Computed values

r2SCAN meta-GGA run on strontium zinc tantalate (Sr3ZnTa2O9) in P-3m1 finished: formation enthalpy = -3.10 eV/atom
the free ion's multiplets run on K2HoF5 in Pnma finished: μ_eff (free f ion, 300 K) = 10.5 Bohr magnetons